Computed values

We ran HSE06, on r2SCAN's cells on SrZrN2 [R-3m] and found that its HSE06 gap's slope with pressure is -8.1 meV per GPa and its slope of the HSE06 band gap with the logarithm of the volume is 1.31 eV.